Ta8Pt (I4/mmm), neutral Ta vacancy (14-fold site), 27-atom cell, Ta-rich
functional: r2SCAN+SOC
remark: doubtful: it includes the strain energy of another functional's geometry
formation enthalpy: 3.17 eV

Zr4TaNb3N8 (Amm2), neutral N vacancy (next to 1 Nb, 1 Ta and 4 Zr), 32-atom cell, from the pure elements
functional: DFT-PBEsol
formation enthalpy: 3.21 eV

Ba2AuAg3Sn4 (P-4m2), neutral Ag vacancy defect (Vac_{Ag}) (5-fold site), 30-site supercell, all Δμ = 0 relative to the elemental phases
functional: DFT-r2SCAN
formation enthalpy: 0.68 eV

La2Ni3GaGe4 (P-4m2), neutral interstitial Ge (Ge_{i}), 30-site supercell, all Δμ = 0 relative to the elemental phases
functional: PET-OMat-S (machine-learned potential)
formation enthalpy: 2.31 eV

Sc2IrInO8 (Cmmm), neutral Ir-on-Sc antisite, 24-atom cell, from the pure elements
functional: DFT-HSE06
remark: doubtful: it includes the strain energy of another functional's geometry
formation enthalpy: 6.70 eV

MgCd2Zn4Te7 (R3m), neutral Mg-on-Zn antisite (site 4 of 4), 42-atom cell, from the pure elements
functional: WC
remark: doubtful: it includes the strain energy of another functional's geometry
formation enthalpy: -0.97 eV

CsHPtF6 (C2), neutral F vacancy defect (Vac_{F}) (site 3 of 3), 36-site supercell, all Δμ = 0 relative to the elemental phases
functional: DFT-r2SCAN
formation enthalpy: 2.56 eV

FeCoPtNi (I-4m2), neutral Co vacancy defect (Vac_{Co}), 32-site supercell, all Δμ = 0 relative to the elemental phases
functional: DFT-r2SCAN
formation enthalpy: 1.45 eV